DFT results

Within HSE06 on r2SCAN+rVV10 geometries, an isolated slab with 8 metal-atom layers built from bulk ferroelectric Pca21 Hf0.5Zr0.5O2 in the (011) orientation (bulk P_s along c, interleaved Hf and Zr atomic layers, nothing adsorbed, faces named from the direction of P_s as cut) (remark: not checked against measurements; the film left that phase as it relaxed, and what it became depends on the search; the k-mesh can miss a band edge) is found to have an ionisation energy of the positively polarised face of 6.87 eV, an ionization potential (IP) of the negative polar face of 6.87 eV, an electron affinity E_vac − E_C on the side with positive bound polarization charge of 1.62 eV, a χ (P⁻ surface) of 1.61 eV and a calculated electronic band gap (counting any surface states) of 5.2 eV.

Within HSE06 on r2SCAN+rVV10 geometries, a freestanding HfO2 membrane with (100) faces and 6 cation layers, derived from the antipolar orthorhombic Pbca polymorph (planes indexed in a 10.0 × 5.2 × 5.0 Å lattice, strained by -3% along both in-plane axes, bare surfaces) (remark: not checked against measurements; it may have no barrier to the lower form; only metastable; the k-mesh can miss a band edge) is found to have an ionisation energy I (mean of top and bottom faces) of 8.50 eV, an EA (average of both surfaces) of 3.21 eV and a calculated electronic band gap (counting any surface states) of 5.3 eV.

a free-standing (100) slab of tetragonal (P42/nmc) ZrO2 with 8 cation layers (top and bottom surfaces each with 3 HF added per 37 Å², Miller indices of the 3.6 × 3.6 × 5.2 Å cell) was studied in one-shot HSE06 on r2SCAN+rVV10 orbitals and geometries (remark: not checked against measurements; it may have no barrier to the lower form; sensitive to the arrangement of H; only metastable; the k-mesh can miss a band edge), where its ionisation potential referenced to the higher of the two faces' vacuum levels equals 8.51 eV, its ionization energy (IE) on the side with the lower vacuum energy equals 8.18 eV, its electron affinity (EA) at the higher-vacuum-level face equals 2.99 eV, its EA (lower-vacuum-level face) equals 2.65 eV and its calculated electronic band gap (counting any surface states) equals 5.5 eV.